Calculated properties

## rhombohedral ZnIn2PbCl6 (R3)
hybrid DFT (HSE06) results
calculated smallest valence-to-conduction band gap at the same k-point: 3.649 eV
reciprocal of the direction-averaged inverse hole effective mass: 2.105 m_0
C11: 32.67 GPa
C12: 28.40 GPa
C13: 14.61 GPa
C33: 16.47 GPa

## rhombohedral CaZrO3 (R-3)
DD-RSH-CAM results
calculated smallest valence-to-conduction band gap at the same k-point: 8.248 eV

## triclinic GaPOS3 (P1), +2.4% uniaxial strain along [001]
hybrid DFT (HSE06) results
calculated smallest valence-to-conduction band gap at the same k-point: 4.255 eV

## Pb3SnTe4 (Cmmm)
evGW0@r2SCAN results
calculated smallest valence-to-conduction band gap at the same k-point: 0.506 eV

## Zn2Ga2O5 (R3m)
HSE12 results
calculated smallest valence-to-conduction band gap at the same k-point: 3.576 eV
reciprocal of the direction-averaged inverse hole effective mass: 1.377 m_0

## wurtsalt ZnZrN2, +1.5% biaxial strain in the (0001) plane
hybrid DFT (HSE06) results
calculated smallest valence-to-conduction band gap at the same k-point: 3.787 eV

## MgCd2Zn2O5 (R3m), -2% biaxial strain in the (10-10) plane
HISS results
calculated smallest valence-to-conduction band gap at the same k-point: 2.609 eV
energy difference ΔE with respect to the unstrained lattice: 6.348 meV/atom
average of the two in-plane principal stresses (tension taken as positive): -3.775 GPa

## HfTi2S6 (R-3), on the lattice of HfZr2S6
mTASK results
remark: doubtful: the cells may differ in a second way, such as a distortion that only some of them made, so their differences needn't come from the stated change
calculated smallest valence-to-conduction band gap at the same k-point: 1.519 eV

## orthorhombic Cs3RbCl4 (Cmmm)
DFT-PBEsol results
calculated smallest valence-to-conduction band gap at the same k-point: 4.857 eV

## tetragonal AgCuSc2Se4 (I-42m)
hybrid DFT (HSE06) results
calculated smallest valence-to-conduction band gap at the same k-point: 2.396 eV
reciprocal of the direction-averaged inverse hole effective mass: 1.216 m_0

## Si2GeSn (Fmm2)
hybrid DFT (HSE06) results
calculated smallest valence-to-conduction band gap at the same k-point: 0.744 eV

## KAgH2F4 (I422)
vdW-DF2 results
calculated smallest valence-to-conduction band gap at the same k-point: 2.931 eV

## monoclinic AuZrPO5 (C2/c)
hybrid DFT (HSE06) results
calculated smallest valence-to-conduction band gap at the same k-point: 4.085 eV

## triclinic Au2P2Se3S (P1)
HSE06+D3(BJ) results
remark: doubtful
calculated smallest valence-to-conduction band gap at the same k-point: 0.937 eV

## K2HgSiSe4 (I-42m), -2.4% uniaxial strain along [001]
hybrid DFT (HSE06) results
calculated smallest valence-to-conduction band gap at the same k-point: 2.928 eV

## InAl3P3As (Amm2), at 0.5 GPa
DD-RSH-CAM results
calculated smallest valence-to-conduction band gap at the same k-point: 1.820 eV